{"compound": "Sc2RhH2", "space_group": "I4/mmm", "method": "r²SCAN+rVV10", "width of the hyperbolic range of photon energy [eV]": 0.00, "chroma C*": 13, "lightness L*": 65, "redness a*": 12, "yellowness b*": -4, "least plasma energy over polarisations [eV]": 3.84}
{"compound": "AgPd₅Se", "space_group": "P4/mmm, No. 123", "method": "r²SCAN", "width of the hyperbolic range of photon energy [eV]": 0.00, "chroma C*": 3, "lightness L*": 80, "redness a*": 3, "yellowness b*": 0.00, "least plasma energy over polarisations [eV]": 4.22}